DFT results

formula  space group  case  method  remark  result
Pt2Si (diplatinum silicide)  P-62m, #189  applied [0001]–[1-100] shear of +3.38%  r2SCAN  -  calculated VBM–CBM gap 0.0 eV
Ba2MgB2O6  R-3m, #166  -  GW (G0W0@PBE)  -  calculated smallest direct gap 6.910 eV
ScInSeTe2  R-3m, #166  R-3m configuration, 33% heteroatomic pairs  GAM  doubtful: it includes the strain energy of another functional's geometry  E − E(R-3m order, 0% unlike pairs) 8.782 meV per atom
Ag5Co2S4Br  Imm2  -  r2SCAN  -  calculated VBM–CBM gap 0.3 eV
Zr6N6TeS2  P-31m, #162  -  PBEsol  -  cell parameter a 6.276 Å; c 6.602 Å; mass per unit volume 6.070 g/cm³; mean nearest-neighbour distance 2.264 Å
Sc4CoPt2Pd  R-3m, #166  -  PBEsol  -  calculated VBM–CBM gap 0.0 eV
CaNiCoC2  I-4m2, #119  -  PET-OMat-S (machine-learned potential)  -  atomic volume 12 A^3/atom
Ta3Cr7FeAl  P3m1, #156  -  SevenNet-0 (machine-learned potential)  -  ΔHf -0.2 eV/atom
Nb2AuAl3  R-3m, #166  -  HSE06  -  ΔHf -0.5 eV/atom
Pb2ZnO2Cl2  C2/m  +1.5% biaxial strain in the (001) plane  rev-vdW-DF2  -  calculated VBM–CBM gap 2.4 eV
La2SnO2  I4/mmm  -  MACE-MPA-0 (machine-learned potential)  -  c44 23.35 GPa; isotropic Poisson ratio (VRH) 0.283; vL (polycrystal) 4.353 km s⁻¹; aggregate shear-wave velocity VS 2.396 km s⁻¹; Debye temperature (elastic) 277.2 K
ordered Ge0.75Si0.25  C2/m, #12  uniaxial strain ε = +1% along [100]  r2SCAN  -  maximum distance from Si to its first-shell neighbors 2.424 Å
ordered NbMo2.5W2.5  P2/c, #13  +0.5% (001) biaxial strain  r2SCAN  -  density of states within about 0.4 eV of the Fermi energy 0.462 states/eV per atom; strain energy 1.309 meV per atom; average in-plane normal stress (+ tensile, − compressive) 2.668 GPa
ZrCoGe  Pnma, #62  -  HSE06  -  atomic volume 15 A^3/atom
Pb3C  Cmme, #67  -  HSE06  without LO-TO splitting  maximum zone-center phonon frequency (no LO-TO splitting) 565 1/cm
SrAgZn  P-62m, #189  -  HSE12s  -  calculated VBM–CBM gap 0.0 eV
Cr2OTeBr2  Pmmn, #59  pressurized to 1 GPa  r2SCAN+rVV10  -  atomic volume 21 A^3/atom
Ruddlesden-Popper Ba2ZrO4  I4/mmm, #139  applied [001]–[100] shear of +1.5%  r2SCAN  doubtful  hole effective mass mh* harmonically averaged over directions 1.596 m_e
ordered EuS0.5Te0.5  P4/mmm, #123  uniaxial strain ε = +3% along [100]  r2SCAN  -  magnetic moment per atom 3.5 μ_B/atom
CaHgGe  P63/mmc, #194  -  PET-OMat-S (machine-learned potential)  -  c44 26.56 GPa; isotropic Poisson ratio (VRH) 0.260; vL (polycrystal) 3.207 km s⁻¹; aggregate shear-wave velocity VS 1.826 km s⁻¹; Debye temperature (elastic) 207.6 K
Sr2Cu2Al  R-3m  -  PBEsol  -  softest optical mode frequency at q = 0 (negative if unstable) 37.98 1/cm
Mn2CoGe  P4/mmm, #123  -3% (001) biaxial strain  MACE-MPA-0 (machine-learned potential)  -  atomic volume 12 A^3/atom
ScBiSeTe2  R-3m, #166  -  LDA  doubtful: it includes the strain energy of another functional's geometry  ΔHf -0.8 eV/atom
VCu3  P63/mmc  -  rev-vdW-DF2  not the ground state  density of states within about 0.2 eV of the Fermi energy 0.909 states/eV per atom; spin polarisation in the vicinity of the Fermi level 10.05 %; max. atomic spin moment ms 1.401 μ_B
Mn2Mg5Ga  Pbam, #55  -  MS0  doubtful: it includes the strain energy of another functional's geometry  ΔHf 0.0 eV/atom
NdCuCoP2  I-4m2  -  PBEsol  -  density of states within about 0.2 eV of the Fermi energy 1.516 states/eV per atom; spin polarisation in the vicinity of the Fermi level 72.71 %; max. atomic spin moment ms 2.943 μ_B
RbVCl6  C2/m, #12  -  HSE06  -  calculated smallest direct gap 2.096 eV
SrHfTeO6  P312, #149  with the lattice vectors of SrPtTeO6  r2SCAN  -  c33 118.9 GPa; c44 43.84 GPa; isotropic Poisson ratio (VRH) 0.327; vL (polycrystal) 5.311 km s⁻¹; aggregate shear-wave velocity VS 2.694 km s⁻¹; Debye temperature (elastic) 370.7 K
CoNiInSb  Pmma, #51  -3% (100) biaxial strain  r2SCAN  -  magnetic moment per atom 0.1 μ_B/atom
KPdAu3C6N6  P312, #149  -  r2SCAN  doubtful: a missing or small moment may come from starting with too little spin, or none  calculated VBM–CBM gap 0.0 eV
Zr4Ni7Ge6  Im-3m  -  r2SCAN  -  mass per unit volume 8.177 g/cm³; mean nearest-neighbour distance 2.529 Å; cell parameter a 7.895 Å; average Ni-site bond length (first coordination sphere) 2.456 Å
UAgSn  P63/mmc  -  SevenNet-l3i5 (machine-learned potential)  -  c44 42.28 GPa; isotropic Poisson ratio (VRH) 0.260; vL (polycrystal) 3.239 km s⁻¹; aggregate shear-wave velocity VS 1.845 km s⁻¹; Debye temperature (elastic) 218.4 K